With r2SCAN, we obtain for IrB (P63/mmc, no. 194) a shear elastic modulus of 95 GPa and a Young's modulus of 256 GPa.
Calculations on K2ZnGe3 (P6/mmm) with r2SCAN yield a shear elastic modulus of 24 GPa and a Young's modulus of 59 GPa.
With PBE, we obtain for ZrIrB (Pnma, no. 62) a shear elastic modulus of 115 GPa and a Young's modulus of 294 GPa.
With r2SCAN, we obtain for Li2HgSiO4 (I-42m, no. 121) a shear elastic modulus of 43 GPa and a Young's modulus of 112 GPa.
Calculations on Rb3ScV2O8 (P-3m1, no. 164) with r2SCAN+rVV10 yield a shear elastic modulus of 32 GPa and a Young's modulus of 81 GPa.
Calculations on Lu3TaN4 (Pm-3m, no. 221) with r2SCAN yield a shear elastic modulus of 172 GPa and a Young's modulus of 410 GPa.
With r2SCAN+rVV10, we obtain for BaHgSn (P63mc) a shear elastic modulus of 25 GPa and a Young's modulus of 62 GPa.
With r2SCAN+rVV10, we obtain for NaIn5Se5S3 (R3m, no. 160) a shear elastic modulus of 21 GPa and a Young's modulus of 56 GPa.
With r2SCAN+rVV10, we obtain for HgBeF4 (Fddd, no. 70) a shear elastic modulus of 19 GPa and a Young's modulus of 53 GPa.
Calculations on MS2-LiB with PBE yield a shear elastic modulus of 33 GPa and a Young's modulus of 75 GPa.
Calculations on CeCo2B2C (I4/mmm) with r2SCAN yield a shear elastic modulus of 64 GPa and a Young's modulus of 175 GPa.
With r2SCAN+rVV10, we obtain for B9O13Cl (C2, no. 5) a shear elastic modulus of 33 GPa and a Young's modulus of 78 GPa.
With r2SCAN, we obtain for HfFe2Si2 (I4/mmm, no. 139) a shear elastic modulus of 78 GPa and a Young's modulus of 203 GPa.
Calculations on SmNi3Sn2 (P6/mmm) with PBE yield a shear elastic modulus of 35 GPa and a Young's modulus of 96 GPa.
With PBE, we obtain for Nb4ReOs3 (Im-3m, no. 229) a shear elastic modulus of 69.7 GPa and a Young's modulus of 192 GPa.
With PBE, we obtain for Dy2PdPt3In2 (R3m) a shear elastic modulus of 23.9 GPa and a Young's modulus of 67 GPa.
With r2SCAN, we obtain for Ni2B (I4/mcm, no. 140) a shear elastic modulus of 113.6 GPa and a Young's modulus of 300 GPa.
Calculations on KCaAu2Sb2 (P-3m1) with r2SCAN+rVV10 yield a shear elastic modulus of 20 GPa and a Young's modulus of 53 GPa.
Calculations on MgCuZn (Imma, no. 74) with r2SCAN yield a shear elastic modulus of 61 GPa and a Young's modulus of 150 GPa.
Calculations on Hf2(CN2)N2 (P-3m1, no. 164) with r2SCAN+rVV10 yield a shear elastic modulus of 26 GPa and a Young's modulus of 75 GPa.
With r2SCAN+rVV10, we obtain for RbTl3Te4 (I422) a shear elastic modulus of 14 GPa and a Young's modulus of 35 GPa.
Calculations on CdP8Te (Pc, no. 7) with r2SCAN+rVV10 yield a shear elastic modulus of 15 GPa and a Young's modulus of 39 GPa.
With r2SCAN, we obtain for LaPdAuSnGe (P4/nmm, no. 129) a shear elastic modulus of 25 GPa and a Young's modulus of 69 GPa.
Calculations on NaTl4O2I (C2/c, no. 15) with r2SCAN+rVV10 yield a shear elastic modulus of 7 GPa and a Young's modulus of 20 GPa.
With r2SCAN, we obtain for LiSc2TaN4 (I4/mmm, no. 139) (spin-restricted) a shear elastic modulus of 160 GPa and a Young's modulus of 386 GPa.
Calculations on Na3BS3 (P-1, no. 2) with PBE yield a shear elastic modulus of 11.3 GPa and a Young's modulus of 29 GPa.
With PBE, we obtain for B2 PdAl (spin-restricted) a shear elastic modulus of 52 GPa and a Young's modulus of 139 GPa.
Calculations on LiGaSi (F-43m) with r2SCAN yield a shear elastic modulus of 58 GPa and a Young's modulus of 133 GPa.
With r2SCAN, we obtain for CsScMo2O8 (P-3m1, no. 164) a shear elastic modulus of 19.1 GPa and a Young's modulus of 47 GPa.
Calculations on Ti2VAs2 (I4/mmm) with r2SCAN yield a shear elastic modulus of 66 GPa and a Young's modulus of 172 GPa.
With r2SCAN+rVV10, we obtain for GdMg3 (Fm-3m, no. 225) a shear elastic modulus of 30 GPa and a Young's modulus of 72 GPa.
With r2SCAN, we obtain for TaVSi (Pnma) a shear elastic modulus of 130 GPa and a Young's modulus of 326 GPa.